Simulation summary

As2BiY3(10-10) surface in P-3m1, 3.6 Å film by r²SCAN -> E_vac − EF 3.83 eV
AlIn3Y12 in P4/mmm, zinc at the indium position (site 2 of 2), 1 in 6 by r2SCAN+rVV10 -> ΔE_sub 1.28 eV